Calculations on Ca$_{2}$AlNS$_{2}$ (space group Cmc2$_{1}$) with DFT-r2SCAN yield a volume of 21 Å³ per atom.

Calculations on HgSc₄P₄Te (space group R3m) with DFT-r2SCAN yield a formation energy of -1.1 eV per atom.

Calculations on Cs$_{3}$ReH$_{6}$ (space group Fm$\bar{3}$m) with DFT (LDA) yield a density of states within about 0.2 eV of the Fermi level of 0.664 states/eV per atom, a spin polarisation near the Fermi level of -100 % and a largest spin moment on one atom of 1.210 μB.

Calculations on Pb$_{2}$Hf$_{7}$O$_{16}$ (space group R$\bar{3}$) with MN12-SX yield a theoretical band gap of 4.5 eV.

With PET-OMat-S (machine-learned potential), we obtain for RhCo$_{7}$ (space group P$\bar{6}$m2) (+1.2% biaxial strain in the (11-20) plane) a volume of 12 Å³ per atom.

Calculations on COTe (space group R3m) (+2% uniaxial strain along [11-20], other dimensions held) with HSE06+D3 yield a theoretical smallest direct gap of 4.165 eV, an energy relative to the unstrained cell of 0.011 meV/atom and a uniaxial stress, positive in tension of 0.108 GPa.

With DFT-HSE06, we obtain for Al3NiPt (space group P3m1) a lowest optical phonon at the zone centre (negative if imaginary) of 154.0 cm⁻¹.

Calculations on Cs$_{2}$LiNF$_{6}$ (space group Fm$\bar{3}$m) (at 3 GPa) with DFT-r2SCAN yield an electron effective mass of 1.89 electron masses.

With PET-OMAD-S (machine-learned potential), we obtain for Pb$_{4}$N$_{2}$HCl (space group R$\bar{3}$m) a bulk modulus of 49 GPa.

With DFT-PBEsol, we obtain for Ni2Pt7 (space group Fmmm) (remark: without LO-TO splitting) a highest zone-center phonon of 216 cm⁻¹.

Calculations on Ca$_{3}$In$_{2}$O$_{5}$Se (space group P4/mmm) with DFT-HSE06 yield a theoretical band gap of 2.0 eV.

With DFT-r2SCAN, we obtain for Pt$_{2}$Pd$_{3}$Cu (space group P4/mmm) (+0.8% uniaxial strain along [100]) a lattice constant c of 11.25 Å, a density of 14.78 g/cm³, a mean distance to the nearest neighbour of 2.683 Å, a shortest distance from Cu to its first shell of neighbours of 2.604 Å, a longest distance from Cu to its first shell of neighbours of 2.788 Å and a mean transverse strain of -0.304 %.